Crystal	Case	Method	Remark	Harmonic free energy of adsorption at 10 Pa (200 °C) [eV]	Harmonic free energy of adsorption at 10 Pa (300 °C) [eV]	Harmonic free energy of adsorption at 10 Pa (400 °C) [eV]
Si-terminated hexagonal MoSi2(10-11) with adsorbed HI	-	r²SCAN+rVV10//rev-vdW-DF2	the same calculation in rev-vdW-DF2 missed its lab check on binding energies; some starts fell apart, so it may be short-lived	0.72	0.93	1.14
Hhfac adsorbed on Ir(211)	Hhfac: hexafluoroacetylacetone (enol)	optB88-vdW//rev-vdW-DF2	the same calculation in rev-vdW-DF2 missed its lab check on binding energies	-0.96	-0.66	-0.36
MoOCl3 adsorbed on Mo(321)	-	optB88-vdW//rev-vdW-DF2	the same calculation in rev-vdW-DF2 missed its lab check on binding energies; some starts fell apart, so it may be short-lived	-4.82	-4.51	-4.21
C2H6 adsorbed on the (110) facet of Al3Ti with Al as the terminating layer	-	r²SCAN+rVV10//rev-vdW-DF2	the same calculation in rev-vdW-DF2 missed its lab check on binding energies	0.73	0.91	1.09
SiCl3N(CH3)2 on a C54 TiSi2(131) surface terminated by both Si and Ti atoms (indexed with a < b < c)	-	rev-vdW-DF2	this method missed its lab check on binding energies	0.26	0.55	0.84
CH3CH(CH3)CH3 on Ru(10-11)	-	r²SCAN+rVV10//rev-vdW-DF2	the same calculation in rev-vdW-DF2 missed its lab check on binding energies	0.36	0.58	0.80
C2H6 adsorbed on Si-terminated ZrSi2(021) (axes c < a < b)	-	rev-vdW-DF2	this method missed its lab check on binding energies	0.73	0.92	1.10
atomic fluorine adsorbed on CoAl(110) exposing both Al and Co atoms	-	optB88-vdW//rev-vdW-DF2	the same calculation in rev-vdW-DF2 missed its lab check on binding energies	-3.76	-3.56	-3.35
BCl3 on Rh(111)	-	optB88-vdW//rev-vdW-DF2	the same calculation in rev-vdW-DF2 missed its lab check on binding energies	-0.18	0.06	0.30
Ru(CO)4 on CsCl-type RuSi(110) terminated by both Ru and Si	-	rev-vdW-DF2	this method missed its lab check on binding energies	-1.93	-1.64	-1.36
SiCl2F2 adsorbed on Ni-terminated δ-Ni2Si(100) (axes b < a < c)	-	optB88-vdW//rev-vdW-DF2	the same calculation in rev-vdW-DF2 missed its lab check on binding energies	0.48	0.73	0.98
Al(EtCp) adsorbed on Al/Ir-terminated IrAl(110)	-	optB88-vdW//rev-vdW-DF2	the same calculation in rev-vdW-DF2 missed its lab check on binding energies	-2.11	-1.82	-1.55
N2 on Si-terminated tetragonal WSi2(112)	-	r²SCAN+rVV10//rev-vdW-DF2	the same calculation in rev-vdW-DF2 missed its lab check on binding energies	0.74	0.91	1.08
Al(CH2CHCH2)I2/NiAl(110) with mixed Al/Ni termination	-	optB88-vdW//rev-vdW-DF2	the same calculation in rev-vdW-DF2 missed its lab check on binding energies; a bond is so stretched that an adsorbate may be little more than its pieces; some starts fell apart, so it may be short-lived	-0.83	-0.54	-0.25
HI adsorbed on the (110) facet of Al3Ta with Al as the terminating layer	-	optB88-vdW//rev-vdW-DF2	the same calculation in rev-vdW-DF2 missed its lab check on binding energies; some starts fell apart, so it may be short-lived	0.68	0.89	1.10
MoOBr4 adsorbed on the (110) facet of Mo3Si with Si as the terminating layer	-	RPBE//rev-vdW-DF2	the same calculation in rev-vdW-DF2 missed its lab check on binding energies	-0.44	-0.15	0.13